{"compound": "Al-adatom (2 × 2) structure of the clean AlN(0001) surface", "system": "reaction Si2H6(g) → SiH3* + SiH3* (dissociative adsorption; SiH3 goes to the Al adatom and SiH3 to the Al rest atom) at an adatom and the nearest rest atom (bare Al and bare Al), 1.00 nm² cell", "method": "r²SCAN+rVV10", "remark": "this method missed its lab check on barriers; one fragment hasn't reached its own site; the saddle may be that of another motion", "reaction barrier with respect to the adsorbed initial state [eV]": 0.15, "E_TS relative to the separated reactants [eV]": -0.80}
{"compound": "m-hafnium oxide", "system": "V_O–W_Hf pair, on the O site with 3 Hf neighbours at a mean 2.08 Å, net spin 2 μB at charge +2 and 1 μB at charge +1, in a metastable form at charge +2 and +1", "method": "HISS", "remark": "the host also self-traps holes; such barriers missed their lab check, and real ones can be far lower", "classical activation energy for hole capture at charge +1, from the CC diagram [eV]": 2.31, "hole capture barrier from Marcus theory (initial charge state +1) [eV]": 2.08}
{"compound": "the gas-phase protolysis AlHF2 + H2 → AlH2F + HF", "method": "collision-limit rate theory on PBE0-D3(BJ)//ωB97X-D3(BJ)", "remark": "the same calculation in ωB97M-V missed its lab check on rates; no saddle was found, and the real rate may be far lower", "log10 of an upper bound on the high-pressure-limit rate coefficient in cm³ molecule⁻¹ s⁻¹ at 100 °C": -31.5, "log10 of an upper bound on the high-pressure-limit rate coefficient in cm³ molecule⁻¹ s⁻¹ at 200 °C": -26.5, "log10 of an upper bound on the high-pressure-limit rate coefficient in cm³ molecule⁻¹ s⁻¹ at 300 °C": -23.3, "log10 of an upper bound on the high-pressure-limit rate coefficient in cm³ molecule⁻¹ s⁻¹ at 400 °C": -21.1}
{"compound": "bare Mo(110)", "system": "band of the symmetric stretch of H bonded to B and Mo (mixed with the antisymmetric stretch of H bonded to B and Mo; the highest in wavenumber of 3 such; one mode per cell) at the reacting site after the step BH3 → BH2* + H*, 1.1 nm² cell", "method": "rev-vdW-DF2", "remark": "not checked against measurements; the product may have lower forms", "absolute IR intensity A per cell (E-field perpendicular to the surface) [km/mol]": 0.0}